Calculated properties

We ran r2SCAN+rVV10 on (111)-oriented bixbyite-phase Y2O3 with HCl adsorbed on its previously bare surface at an areal density of 9.3 nm⁻² (1.94 nm² cell) (remark: a rebuilt layer, which a real surface needn't reach; from a provisional projection) and found that its pre-modification ⟨ICOHP(O–Y)⟩ over unbroken backbonds of outward-displaced surface O coordinated by 2 added H is -4.81 eV and its mean ICOHP per surviving O–Y back bond on the modified surface (lifted surface O bonded to 2 of the added H atoms) is -3.26 eV.
When a Si atom (bonded to 3 Cl and Si) of intact adsorbed Si2Cl6 on bare amorphous InGaZnO4 (coverage 0.86 per nm²) is calculated with PBEsol ΔSCF on r2SCAN+rVV10 geometries (remark: not checked against measurements; one small patch, and a learned potential made the glass; at best metastable, as a reacted form is lower), the ΔE_B(Si 2p3/2) relative to Si coordinated by 3 Cl and one Si in Si2Cl6 gas is -0.96 eV.
We ran HSE06 on r2SCAN+rVV10 geometries on magnesium and silicon co-doped AlN, rocksalt phase, at 16.7% and 16.7% of the cation sites, respectively (stress-free, one quasi-random Al32Mg8Si8N48 cell) (remark: this method missed its lab check) and found that its calculated band-gap energy (counting any defect levels) is 5.05 eV.
We ran r2SCAN-D4//ωB97X-D3(BJ) on the ionizing electron–Zr(NH2)2 collision in the gas phase that yields the Zr(NH2) cation, a neutral NH2 fragment and 2 free electrons (remark: not checked against measurements; a ground state's spin is unsure) and found that its thermodynamic threshold energy at 0 K is 10.15 eV.